Crystal	Space group	Case	Theory	Remark	Result
polar o-Hf0.5Zr0.5O2 with 6.25% of the cations replaced by La and 1.56% of the O sites left vacant as compensation	-	coherently strained (001) film, 0% biaxial, disorder represented by one Hf15Zr15La2O63 quasirandom cell, single ferroelectric domain, 1-axis long, 3-axis parallel to the fluorite-referenced polarization	DFT-PBEsol	not checked against measurements	piezoelectric modulus d33,f of a laterally clamped film along the surface normal -4.26 pm/V
bare Mo(110)	-	ordered monolayer of the thiol C6H5F9S (R-SH → RS* + ½ H2, R = 1H,1H,2H,2H-perfluorohexyl)	r2SCAN+rVV10 on rev-vdW-DF2 geometries	this kind of calculation missed its lab check	energetically most favorable coverage on a per-molecule basis (out of 2.38, 2.86 and 3.58) 2.38 molecules/nm²
the gas-phase reaction Al(C2H5)2(MeCp) → Al(C2H5)(MeCp) + C2H5	-	-	r2SCAN+rVV10//PBE0-D3(BJ)	not checked against measurements	enthalpy of reaction at 298 K 268.2 kJ/mol
amorphous In-Ga-Zn oxide (In:Ga:Zn = 5:1:6)	-	O vacancy holding one H (charge 0; as H on metal; the missing O was bonded to 1 In and 3 Zn; nearest metals Zn at 1.9 Å, Zn at 2.0 Å, In at 2.2 Å, Zn at 2.2 Å and Zn at 3.1 Å)	DFT-HSE06	not checked against measurements; a learned potential made the glass; it may ionize in a larger cell	Eq − ½(E_(q−1) + E_(q+1)) (> 0: charge state q never stable) 1.02 eV
a shorted capacitor of wurtzite AlN (0001) between Co-ended CoSi2(001) electrodes	-	8 cation planes thick, fluorite-type CoSi2 strained to fit the film, abrupt single-domain model	PBEsol with a finer k-mesh on r2SCAN+rVV10 geometries	the same calculation in HSE06 missed its lab check; an electrode reconstructed	electron Schottky barrier height with polarization pointing away from the interface 3.05 eV; conduction-band offset from the electrode Fermi level (P toward the interface) 1.78 eV; hole Schottky barrier height with polarization pointing away from the interface 1.13 eV; hole barrier Φh at the interface with positive bound polarization charge 2.40 eV
cubic Ta	Im-3m, No. 229	vacancy-trapped carbon, C at a site neighboring 6 Ta	DFT-r2SCAN	-	C Bader charge -1.93 e; QTAIM atomic basin volume of C 10.7 Å3
free-standing (010) slab of polar orthorhombic (Pca21) ZrO2 with 6 cation layers	-	polar c axis, coverage of 1 H2O per 27 Å² on each face	r2SCAN+rVV10	the same calculation in HSE06 missed its lab check; sensitive to the arrangement of H; the k-mesh can miss a band edge	E_vac − E_VBM(bulk) averaged over both surfaces 6.91 eV
amorphous InGaZnO4 (cooled at 270 K/ps)	-	O atom (bonded to 3 In and 1 Ga; 3.27 Å from the defect) at interstitial H (charge +1; as a hydroxyl; nearest metals Zn at 2.6 Å, Ga at 2.7 Å, In at 2.7 Å, Zn at 2.7 Å and Zn at 2.8 Å)	LAK on r2SCAN geometries	such values missed their lab check; a learned potential made the glass	C_Q(¹⁷O) 2.19 MHz
O atom loss from gaseous SiOClBr to form SiClBr	-	-	B2GP-PLYP-D3(BJ)//ωB97X-D3(BJ)	not checked against measurements	D_0 5.47 eV
Σ27 (115)[1-10] symmetric tilt grain boundary in rock-salt TiN	-	-	LAK + Landauer transport	the same calculation in r2SCAN missed its lab check on pure metals' clean boundaries	resistance–area product (RA) 2.25 fΩ m²; average probability of electron reflection 72.8 %; Landauer conductance per unit area 0.3231 ×10¹⁵ S/m²
EtNH2 adsorbed on bare Cu(111)	-	not dissociated, surface concentration 1.14E14 cm-2	r2SCAN+rVV10	this method missed its lab check	E_ads (negative for stable adsorption) -1.04 eV
rutile TiO2 codoped with 1 Bi_Ti and 1 Ta_Ti per 8 f.u.	-	Cm symmetry, lowest in energy of the configurations tested, zero-stress cell, axes as in ideal rutile (a ≤ b), single domain at constant strain and 0 K	DFT (LDA)	the same calculation in r2SCAN+rVV10 missed its lab check; the cell is polar, so this may be a frozen ferroelectric's response; undoped rutile TiO2 comes out much too soft	smallest eigenvalue of the static dielectric tensor 54.8; second-largest eigenvalue of the total (electronic + ionic) dielectric tensor 71.7; static relative permittivity εr (maximum principal value) 75.0
reaction MoI4* + SiH3* → MoI3* + SiH3I* on Si-terminated hexagonal MoSi2(10-11)	-	-	harmonic transition-state theory on rev-vdW-DF2	this method missed its lab check on barriers; the surface itself rearranges; close to its periodic image, so may depend on the cell's size; only an estimate, as no saddle converged; further bonds break past the saddle	200 °C forward rate constant per site at unit coverages, log10(k/s⁻¹) -1.3; 300 °C forward rate constant per site at unit coverages, log10(k/s⁻¹) 1.2; 400 °C forward rate constant per site at unit coverages, log10(k/s⁻¹) 2.9; log10 of the reverse reaction rate per site in s⁻¹ at unit coverages and 300 °C 5.9
Ag	Fm-3m	Cu migration by the vacancy mechanism, path: the lowest for long-range travel, on Ag's site, paired with a vacancy of Ag	DFT-PBEsol	-	activation energy for migration 0.71 eV
Si(100) (2×1) reconstructed surface with every dimer atom capped by one H	-	tetrakis(dimethylamido)hafnium adsorbed on a full inhibitor layer of butylphosphonic acid (bound by BuPO3H2 + H* → PC4H10O3* + H2; 5.1 per nm²), less one molecule per cell,, A = 1.18 nm² per cell	r2SCAN+rVV10	-	minimum interatomic distance between Hf of the adsorbed molecule and H of the inhibitor layer 3.15 Å; z(Hf, precursor) − z(top heavy atom, undisturbed layer) 2.0 Å
O interstitial in an amorphous HfO2 stack between TiN(001) electrodes with 5.2 nm⁻² excess O	-	embedded 2.3 Å in the electrode at interface 1, 8.6×10¹³ cm⁻²	DFT-PBEsol	one site in one model; the defect moves or rebonds away from this site; not checked against measurements	E_form (EF = electrode Fermi level, μ referenced to molecular O2) 0.32 eV